Computed values

crystal, theory, remark, result
Pnma TlAgTe(001) on P63/mmc MoSe2(0001), r²SCAN+rVV10, -, W_sep 0.309 J m-2; minimum atom–atom distance between film and substrate 3.23 Å; interface dipole barrier -0.216 eV
orthorhombic Sr3As4(110)/tetragonal InGaAs2(001) [zincblende (100)] interface, r²SCAN+rVV10, -, W_sep 0.887 J m-2; minimum atom–atom distance between film and substrate 2.70 Å; interface dipole barrier -1.32 eV
P21/m MoTe2(001) on C2/m HgCdO2(100), r²SCAN+rVV10, this method failed a lab check: work of separation, W_sep 0.497 J m-2
Fm-3m SrO(100) on P-4m2 InGaAs2(001) [zincblende (100)], r²SCAN+rVV10, -, W_sep 0.850 J m-2; minimum atom–atom distance between film and substrate 1.93 Å; interface dipole barrier -2.80 eV
F-43m ZnSe(110) on Fd-3m Ge(110), r²SCAN+rVV10, -, W_sep 1.53 J m-2; minimum atom–atom distance between film and substrate 2.40 Å; interface dipole barrier -0.105 eV
hexagonal TaSi2(10-10)/tetragonal SnO2(100) interface, r²SCAN+rVV10, this method failed a lab check: work of separation, W_sep 3.16 J m-2
β-NaN3(01-12)/monoclinic LuNbO4(010) interface, r²SCAN+rVV10, -, W_sep 0.604 J m-2; minimum atom–atom distance between film and substrate 2.28 Å; interface dipole barrier -1.34 eV
tetragonal YPO4(100)/zircon-type YVO4(100) interface, r²SCAN+rVV10, -, W_sep 1.80 J m-2; minimum atom–atom distance between film and substrate 2.24 Å; interface dipole barrier 0.0546 eV
hexagonal Sr(0001)/rock-salt LiF(100) interface, r²SCAN+rVV10, this method failed a lab check: work of separation, W_sep 0.156 J m-2
fluorite CaF2(111)/orthorhombic Y3TaO7(110) interface, r²SCAN+rVV10, -, W_sep 1.46 J m-2; minimum atom–atom distance between film and substrate 2.27 Å; interface dipole barrier -0.119 eV
"trigonal Ta2C(0001)/trigonal HfTe2(0001) interface, lattice match 2", r²SCAN+rVV10, -, W_sep 1.56 J m-2; minimum atom–atom distance between film and substrate 2.77 Å; V_CPD 0.215 eV
tetragonal LaOF(001)/tetragonal BaTiO3(100) interface, r²SCAN+rVV10, -, W_sep 2.04 J m-2; minimum atom–atom distance between film and substrate 1.92 Å; interface dipole barrier 1.07 eV